Computed values

## the reaction CH3CH(CH3)OH* → CH3CH(CH3)O* + H* on Ru(0001) precovered with 1.3 dmbd per nm², 1.59 nm² cell, dmbd: 2,3-dimethylbutadiene
RPBE//rev-vdW-DF2 results
remark: the clean surface's cell may differ in width
coverage-induced shift of the transition-state energy from its clean-surface value, both relative to the gas phase: -0.03 eV

## the reaction Ir(CH2CHCH2)3* → Ir(CH2CHCH2)2* + CH2CHCH2* on Ir(111) precovered with 1.9 CH2CHCH2 per nm², 1.61 nm² cell
rev-vdW-DF2 results
remark: this method missed its lab check on clean surfaces' barriers; it binds differently on the clean surface; the clean surface's value is doubtful
coverage-induced shift of the transition-state energy from its clean-surface value, both relative to the gas phase: 0.76 eV

## reaction Mo((CH3)3CN)2(N(CH3)2)2* → Mo((CH3)3CN)2(CH3NCH2)(N(CH3)2)* + H* on Mo(321) precovered with 1.8 (CH3)3CN per nm², 1.67 nm² cell
optB88-vdW//rev-vdW-DF2 results
remark: the same calculation in rev-vdW-DF2 missed its lab check on clean surfaces' barriers; the clean surface's value is doubtful
coverage-induced shift of the transition-state energy from its clean-surface value, both relative to the gas phase: 0.95 eV

## reaction CH3OH* → CH3* + OH* on Rh(111) precovered with 1.9 (EtCp) per nm², 1.57 nm² cell
RPBE//rev-vdW-DF2 results
remark: it binds differently on the clean surface; the clean surface's cell may differ in width
coverage-induced shift of the transition-state energy from its clean-surface value, both relative to the gas phase: 0.37 eV